Simulation summary

formula & case & theory & remark & result \\
\hline
Al$_2$O$_3$/Ge(001) stack & Ge atom (bonded to 1 O at 1.84 Å and 3 Ge at 2.49 to 2.55 Å; 0.0 Å from the defect's centre; 0.3 Å into the Ge from the interface) at a Ge dangling bond (backed by three Ge) (charge +1; 0.3 Å into the Ge from the interface) in a stack & HSE06 ΔSCF & atoms' shifts narrowly missed their lab check; one small model of the interface; includes a wider rearrangement of the stack & change in the same atom's Ge 2p binding energy on introducing the defect 1.21 eV \\
SiO2 on Si0.5Ge0.5(001) strained to Si & Ge atom (bonded to 2 Si at 2.36 to 2.37 Å and 2 Ge at 2.39 to 2.42 Å; 2.7 Å from the defect's centre; 7.8 Å into the Si0.5Ge0.5 from the interface) at interstitial H (charge -1; 7.9 Å into the Si0.5Ge0.5 from the interface) in a stack & HSE06 ΔSCF & atoms' shifts narrowly missed their lab check; one small model of the interface; the alloy is an ordered stand-in & change in the same atom's Ge 2p binding energy on introducing the defect -0.49 eV \\
C-type yttria & Ge-vacancy pair ($\mathrm{Ge_{Y}}$–$\mathrm{V_{O}}$), charge -1, on the Y site with 6 O at 2.25 to 2.33 Å, atom: Ge with 2 O at 1.91 to 1.92 Å and 2 Y at 3.00 to 3.01 Å, part of the defect & HSE06 ΔSCF on r2SCAN geometries & such values missed their lab check & Ge 2p core-level binding energy shift relative to substitutional Ge on the Y site in charge state +1 -2.94 eV \\
α-germanium & N-vacancy pair ($\mathrm{N_{Ge}}$–$\mathrm{V_{Ge}}$), at the measured lattice, charge -1, atom: Ge with 3 Ge at 2.49 to 2.50 Å, 2.0 Å from the defect & r2SCAN ΔSCF & such values missed their lab check; the ground state's spin is unsure; one k-point can split like atoms by about 0.3 eV & Ge 2p BE shift vs. pristine crystal -0.98 eV; Ge 2p initial-state CLS vs. defect-free bulk -0.96 eV; screening contribution to the Ge 2p binding-energy shift with respect to the pristine crystal -0.02 eV \\
Si$_{0.5}$Ge$_{0.5}$ biaxially strained to match the underlying Si(001) substrate & Ge atom (bonded to 1 Si at 2.41 Å and 2 Ge at 2.45 to 2.52 Å; 2.1 Å from the defect's centre; 6.2 Å into the Si0.5Ge0.5 from the interface) at a Si vacancy (charge -1; spin moment 1 μB; 4.9 Å into the Si0.5Ge0.5 from the interface) in a stack & PBEsol ΔSCF on HSE06 geometries & atoms' shifts narrowly missed their lab check; one small model of the interface; the mean of any spin-split line & Ge 2p CLS vs. the mean BE in the defect-free Si$_{0.5}$Ge$_{0.5}$ interior -0.67 eV \\
HfO$_2$/SiO$_2$ on (001) Si$_{0.75}$Ge$_{0.25}$ coherently strained to silicon & Ge atom (bonded to 3 Si at 2.38 to 2.48 Å; 2.2 Å from the defect's centre; 3.2 Å into the Si0.75Ge0.25 from the Si0.75Ge0.25/SiO2 interface at the channel's upper face) at a Si vacancy (charge -1; spin moment 1 μB; 1.7 Å into the Si0.75Ge0.25 from the Si0.75Ge0.25/SiO2 interface at the channel's upper face) in a stack & PBEsol ΔSCF on HSE06 geometries & atoms' shifts narrowly missed their lab check; one small model of the interface; the alloy is an ordered stand-in; the mean of any spin-split line; atoms move off their sites & change in the same atom's Ge 2p binding energy on introducing the defect -0.86 eV \\